Crystal  Symmetry  Case  Theory  Remark  Result
rutile SnO2  -  Mg on the Sn site, net spin moment: 3 μB for charge +1, 2 μB for charge 0  HISS + one-dimensional multiphonon theory with HSE06 coupling  the same atoms are lower as another defect; the spin is unsure; such values missed their lab check badly, and real capture can be far faster  hole capture cross-section σ_p at room temperature via direct multiphonon emission, defect charge q = 0 before capture 8.8e-15 cm²
AlN(10-10) with coadsorbed NH2 and H, one on each first-layer Al and N atom, respectively  -  N atom (in C9H17N2Zr; bonded to 2 C and Zr; accepting an H bond from N; one of 2 alike) of the adsorbed product of the step N-H* + ZrCp(NMe2)3 → N-Zr(C5H5)(NMe2)2* + HNMe2, adsorption density 1.08 nm⁻²  HSE06 ΔSCF on r2SCAN+rVV10 geometries  its lab check passed, but had no case like this; the product may have lower forms  binding energy E_b of the nitrogen 1s level with respect to the vacuum level of the surface without adsorbates (calibrated to one measured line) 401.30 eV; N 1s binding energy shift relative to the substrate peak 0.36 eV
amorphous SiO2 with 4.1 F atoms/nm²  -  surface F atom (bonded to Si, and to Zr of the adsorbate; 0.5 Å below the adsorbate-free surface's top heavy atom) beside intact adsorbed ZrCl4, adsorption density 0.69 nm⁻²  r2SCAN on r2SCAN+rVV10 geometries  one small patch, and a learned potential made the glass; the surface is metastable, as it has a lower form  ground-state QTAIM charge of F -0.85 e; Bader charge of F with the core hole (hole charge included) -0.03 e
TiAlN2  I41/amd  interstitial I, another low site, I takes a site of N and pushes that atom out, I next to 3 Al and 3 Ti and 11 N, host N displaced off the lattice sites, 0.10 Å from the nearest ideal N site  RPBE on rescaled r2SCAN geometries  not checked against measurements; the small cell strains the interstitial, raising its energy  relative site energy vs. the most stable r2SCAN site, I next to 3 Al and 3 Ti and 11 N, with host N displaced off the lattice sites, ZPE not included 0.15 eV
amorphous SiOCN containing 11 atomic percent hydrogen (modeled as Si40O40N18C10H14)  -  reaction Si-C + HCl → Si-Cl + H-C of one molecule with one Si-C bond, reaction at Si having 2 Si–O and 2 Si–C bonds, cleaving a representative 2.02 Å bond to C that is 4-fold coordinated by Si at 100°, 110° and 122° to the cleaved bond  transition-state theory on r2SCAN+rVV10  not checked against measurements; the glass is a bond-switching model; other bonds change too; the highest of 2 saddles; no tunnelling or back reaction  log₁₀ A (pre-exponential factor A in s⁻¹, with zero-point correction, 25 °C) 11.3; log10 of the first-order rate constant in s⁻¹ at 400 °C for a molecule adjacent to the bond -4.1; log₁₀ k_eff (effective rate per bond in s⁻¹, equilibrium with 1 bar gas, 400 °C) -8.7; log₁₀ A (pre-exponential factor A in s⁻¹, with zero-point correction, 400 °C) 12.1; log10 of the first-order rate constant in s⁻¹ at 900 °C for a molecule adjacent to the bond 3.0; log₁₀ k_eff (effective rate per bond in s⁻¹, equilibrium with 1 bar gas, 900 °C) -2.7
P_Mo substitution at the coincidence-site-lattice interface between tetragonal MoSi2(110) and β-Si3N4(0001)  -  Γ = 1/0.53 atoms/nm², 3:1 interface supercell, twisted by 29.9°, Si3N4 lattice strained 3.1% and 2.8%  r²SCAN  not checked against measurements; an idealized interface, with no sites tried inside the Si3N4; the fracture surfaces are metastable  substitutional-solute segregation energy to the MoSi2 fracture surface from bulk MoSi2 (negative for favorable segregation) -4.61 eV
Zn2SiO4 (amorphous)  -  reaction Zn-O + H2 → Zn-H + H-O of one molecule with one Zn-O bond, for one 2.01 Å Zn–O bond giving a low product, where the attacked Zn has 5 O nearest neighbours and the leaving O has 1 Si and 2 Zn at 95° and 140° to the bond  r2SCAN+rVV10  this method missed its lab check on reaction energies; a learned potential made the glass; other bonds change too; the search is unsure in glasses with a metal; reducing the cations instead may be far more favourable  reaction free energy ΔG (T = 25 °C, p = 1 bar for each gas) -0.15 eV; reaction free energy ΔG (T = 400 °C, p = 1 bar for each gas) 0.33 eV; reaction free energy ΔG (T = 900 °C, p = 1 bar for each gas) 0.98 eV
ZnGaInO4  P2/m  Ga-on-Zn antisite defect paired with a vacancy on the In sublattice, cation-ordered structure, In site coordinated by 6 O, average distance 2.19 Å, total magnetic moment 2 μB for q = 0 and 1 μB for q = -1  DD-r2SCAN  one charge is never the lowest (negative U); the same atoms are lower as another defect; from an extrapolated curve; such barriers missed their lab check, and real ones can be far lower  classical e⁻ capture barrier (CCD curve crossing, q_initial = 0) 0.24 eV; hole capture barrier E_b (classical, CCD, initial charge state q = -1) 0.00 eV
boundary diffusion of interstitial F along the [1-10]-axis Σ3 (112) symmetric tilt grain boundary in CsCl-type IrAl  -  -  RPBE  not checked against measurements  [1-10] migration barrier 1.48 eV; [11-1] migration barrier 1.82 eV; lowest-direction migration energy relative to bulk 1.08 eV; migration barrier in the easiest direction minus the bulk's, plus the segregation energy -0.87 eV
polar orthorhombic (Pca21) HfO2 with Y on 6.25% of the cation sites and compensating vacancies on 1.56% of the O sites  -  (111) film at -3% biaxial strain, one quasi-random Hf30Y2O63 cell, uniform polarization reversal with the polar and spacer layers swapping roles  r2SCAN+rVV10  -  transition-state cell volume normalised by the number of cation sites 32.84 Å^3; theoretical electronic band gap (at the transition state) 4.1 eV
upward diffusion of subsurface nitrogen at the Si/Ti-terminated (210) facet of TiSi  -  axes b < c < a, the most weakly bound atom of an adsorbed layer of 5.1 N atoms/nm² (5 per cell), with the others left on the surface, from its most stable site up to 2.15 Å deep to that on the surface  r2SCAN+rVV10 + harmonic transition-state theory on rescaled rev-vdW-DF2 geometries and vibrations  not checked against measurements  decadic logarithm of the 200 °C rate coefficient in s⁻¹ 3.8; decadic logarithm of the 300 °C rate coefficient in s⁻¹ 5.4; decadic logarithm of the 400 °C rate coefficient in s⁻¹ 6.5
bare wurtzite ZnO(10-10)  -  surface Zn atom (bonded to 3 O, and to O of the adsorbate; level with the adsorbate-free surface's top heavy atom; one of 2 alike) beside reacted hexafluoroacetylacetone (enol) (split into C5HF6O2 (on Zn) and H (on O)), coverage 0.75 per nm²  HSE06 ΔSCF on r2SCAN+rVV10 geometries  its lab check passed, but had no case like this; other products may be lower  Zn 2p3/2 binding energy shift relative to the substrate peak 0.24 eV
amorphous oxide with a metal composition of In:Ga:Zn = 10:1:1  -  O atom (bonded to 3 In at 2.10 to 2.14 Å), quenched structure 7, no defects  r2SCAN with semicore states  such values missed their lab check; a learned potential made the glass  ¹⁷O quadrupole coupling constant (C_Q) 2.77 MHz
gaseous Co(EtCp)(OH)  -  name: (ethylcyclopentadienyl)(hydroxo)cobalt  r2SCAN-D4//ωB97X-D3(BJ)  not checked against measurements; a ground state's spin is unsure  adiabatic ionization potential 6.92 eV
amorphous InZnO_x (In/Zn = 5/1)  -  In atom (bonded to 6 O; 3.91 Å from the defect) at an O vacancy with one H 3.4 Å away (charge -1; as H on metal; the missing O was bonded to 3 In and 1 Zn; the metals nearest to the vacant site are In at 1.7 Å, In at 2.0 Å, In at 2.4 Å, In at 2.5 Å and Zn at 3.7 Å)  r²SCAN  not checked against measurements; a learned potential made the glass; the structure isn't a minimum in HSE06; it may ionize in a larger cell; metals trap two of the electrons, and in HSE06 such forms are almost never as stable as charge +1; without the cell's charged background, about 0.2 eV higher per unit of positive charge; with the core hole its sign may differ  In 1s binding energy shift in the initial-state approximation, relative to the In mean in the pristine film -0.24 eV; initial-state ΔBE(In 1s) vs. the same atom without the defect -0.01 eV
an O vacancy with added S near the interface of amorphous Al2O3 on amorphous InGaZnO4  -  5.1 Å into the amorphous Al2O3 from interface 1  HSE06  one site in one model; shallow levels aren't counted; the passivant doesn't stay bonded at the defect; the defect moves or rebonds away from this site; includes a wider rearrangement of the stack; a more oxidized form may be more stable  q(E_F = E_VBM), a-InGaZnO4 6 e
ScAl3  Pm-3m  unsupported 1.3-nm-thick nanosheet with (110) faces, made, 9 atomic layers thick, Al-terminated top and bottom, top side covered with 4.2 ordered Cl adatoms per nm²  r²SCAN  -  DOS at E_F per conductor atom 0.387 states/(eV atom)
Si  -  substitutional Te atom paired with a substitutional Te atom, net spin moment: 1 μB for charge +1, 0 μB for charge 0  r²SCAN  depends on the cell's size; such values missed their lab check  lattice relaxation energy in charge state +1, starting from the relaxed structure of charge state 0 0.01 eV; dimensionless Huang–Rhys coupling constant S for the defect relaxing in charge state +1 from its charge 0 geometry 1.1; 1D effective phonon energy ħΩ, charge +1, +1/0 CCD 12 meV; lattice relaxation energy in charge state 0, starting from the relaxed structure of charge state +1 0.01 eV; dimensionless Huang–Rhys coupling constant S for the defect relaxing in charge state 0 from its charge +1 geometry 1.0; 1D effective phonon energy ħΩ, charge 0, +1/0 CCD 11 meV
single Mo adatom on the Al_0.75Mn_0.25 top layer of Al(111)  -  -  PBEsol  the added element's arrangement is assumed  nearest-neighbor Al distance at the saddle point of the minimum-barrier hop 2.42 Å; transition-state height above the clean surface's topmost atom, for the lowest-barrier hop 1.69 Å; Bader charge at the saddle point of the lowest-barrier hop -1.43 e; adatom spin moment magnitude (Hirshfeld) at the lowest-barrier hopping saddle point 1.60 μB
4H-SiC  P63mc  As on the Si site paired with Cl on the C site, on the hexagonal C and hexagonal Si sites, net moment 1 μB at charge +1 and 0 μB at charge 0  HSE06  depends on the cell's size; from an extrapolated curve; such barriers missed their lab check, and real ones can be far lower  hole capture barrier E_b (classical, CCD, initial charge state q = 0) 2.05 eV
molybdenite (MoS2)  P63/mmc  Se on the S site paired with Ti on the Mo site, 2H polytype, experimental lattice constants, charge state -2  r²SCAN  such values missed their lab check, which had only other elements  initial-state Mo 3d core-level binding-energy shift relative to the perfect crystal, averaged over 2 atoms 4.1 Å from the defect center -0.94 eV
Pt  Fm-3m  Br migration by the interstitial mechanism, under 1 bar of Br2, as if the solution stayed dilute and no compound formed  PBEsol + harmonic transition-state theory on rescaled r2SCAN geometries and vibrations  not checked against measurements; run without spin, though r2SCAN would give the crystal moments; the small cell strains the interstitial, raising its energy; the small cell strains the saddle, raising its energy  log10 P (permeability in atoms/m/s, T = 100 °C) -83.0; log10 P (permeability in atoms/m/s, T = 400 °C) -38.3; log10 P (permeability in atoms/m/s, T = 800 °C) -17.5
gaseous Ti(NHtBu)(OMe)3  -  name: (tert-butylamido)trimethoxotitanium  binary-encounter-Bethe (BEB) theory on G0W0 levels//ωB97X-D3(BJ)  not checked against measurements  electron-impact ionisation rate coefficient for Maxwellian electrons at kT = 2 eV 7.8e-16 m³/s; electron-impact ionisation rate coefficient for Maxwellian electrons at kT = 3 eV 6.3e-15 m³/s; electron-impact ionisation rate coefficient for Maxwellian electrons at kT = 5 eV 4.2e-14 m³/s; electron-impact ionisation rate coefficient for Maxwellian electrons at kT = 10 eV 2.2e-13 m³/s
amorphous oxide with a metal composition of In:Ga:Zn = 1:3:2  -  O atom (bonded to 1 In, 1 Ga and 2 Zn; 2.87 Å from the defect) at interstitial H (charge +1; as a hydroxyl; nearest metals Ga at 2.4 Å, Zn at 2.6 Å, In at 3.0 Å, Ga at 3.1 Å and Zn at 3.3 Å)  r²SCAN  not checked against measurements; a learned potential made the glass; without the cell's charged background, about 0.2 eV higher per unit of positive charge; with the core hole its sign may differ  O 1s binding energy shift in the initial-state approximation, relative to the O mean in the pristine film -0.34 eV; initial-state ΔBE(O 1s) vs. the same atom without the defect -0.10 eV
La atom inserted into amorphous Si3N4  -  q = +1 e, averaged over the simulation cells  PBEsol on r2SCAN geometries  not checked against measurements; a learned potential made the glass; the guest binds to a flaw of the glass in some cells; a lower path may be missing  barrier for 10 Å migration out of its deepest site 5.84 eV
W2C  P-31m  Ca dissolved, Δμ_i ≤ 0 and vacancy E_f ≥ 0 as the only bounds on the rich limits, no limits from other compounds  PBEsol on r2SCAN geometries  the same calculation in r2SCAN missed its lab check  activation energy for W-vacancy-mediated diffusion at equilibrium under W-rich conditions, referenced to the most stable site 4.99 eV; Q (V_W mechanism, equilibrium, C-rich, from the most stable site) 4.89 eV
tetragonal BaTiO3  P4mm  Sr on Ba's site, in the growth that favours it most, with chemical potentials relative to the elements of -5.08 eV for Sr and -4.86 eV for Ba  r2SCAN with HSE06 band edges  the perfect host is probably unstable at 0 K; not checked against measurements  formation energy (charge 0, Fermi level at VBM) 0.09 eV; defect formation energy at mid-gap 0.09 eV
reaction Ti(N(CH3)2)3Cp(NH)* → Ti(HN(CH3)2)(N(CH3)2)2CpN* on N/Ti-terminated TiN(100)  -  -  optB88-vdW//rev-vdW-DF2  this method puts whole depositions too far uphill  reaction energy E_rxn, non-interacting separate adsorbates 0.05 eV
P21/c ZrO2 co-doped with 6.25% Y on the cation sublattice and 3.12% Cl on the anion sublattice  -  σ = 0, single SQS configuration, Zr30Y2O62Cl2  r2SCAN+rVV10  not checked against measurements  mean electronic dielectric constant 4.91
surface step Si2H6* → SiH3SiH2* + H* on the Ni termination of δ-Ni2Si(100) (cell axes b < a < c) covered beforehand with 2.9 CH2CHCH2 per nm²  -  1.05 nm² of surface per periodic cell  r2SCAN+rVV10//rev-vdW-DF2  the same calculation in rev-vdW-DF2 missed its lab check on clean surfaces' barriers; the layer rearranges into a higher form than its reference, and a lower one may exist; it may split as it lands  energy barrier for the surface reaction from the adsorbed initial state 0.03 eV
alpha-Al2O3  -  La on the Al site paired with a vacancy on the O sublattice, net spin moment: 1 μB for charge -1, 0 μB for charge -2  HSE06 + one-dimensional multiphonon theory  the spin is unsure; depends on where the coupling is taken; such values missed their lab check badly, and real capture can be far faster  direct nonradiative multiphonon electron capture cross section at room temperature, initial charge state -1 1.6e-20 cm²; direct nonradiative multiphonon electron capture cross section at T = 150 K, initial charge state -1 7.1e-22 cm²; direct nonradiative multiphonon electron capture cross section at T = 450 K, initial charge state -1 1.1e-19 cm²; electron capture coefficient C_n at room temperature by direct multiphonon capture, initial charge state -1 3.1e-13 cm³/s; E_a of the electron capture cross section around 300 K, defect initially in charge state -1 0.13 eV
β-Si3N4(0001) terminated with 6.0 NH2 and 6.0 NH groups per nm²  -  reaction Cr(CO)6 → Cr(CO)5* + CO (neutral ligand's displacement), cell cross-section 1.50 nm² parallel to the surface  transition-state theory on HSE06-D3(BJ)//r2SCAN+rVV10  not checked against measurements  log rate (base 10, s⁻¹ per free site) with the gas at 1 Torr as the initial state, at 100 °C -13.7; log rate (base 10, s⁻¹ per free site) with the gas at 1 Torr as the initial state, at 200 °C -10.5; log rate (base 10, s⁻¹ per free site) with the gas at 1 Torr as the initial state, at 300 °C -8.3; log rate (base 10, s⁻¹ per free site) with the gas at 1 Torr as the initial state, at 400 °C -6.8; log10 of the surface reaction rate constant in s⁻¹, starting from the adsorbed state, at 100 °C -7.9; log10 of the surface reaction rate constant in s⁻¹, starting from the adsorbed state, at 200 °C -3.5